Simulation summary

Formula	Symmetry	Method	Remark	E_mix (ref. TiRh and VRh, both P4/mmm) [meV per atom]
TiV3Rh4	I4/mmm	RPA@r²SCAN	doubtful: the cell and its end members may not have kept one structure	1.998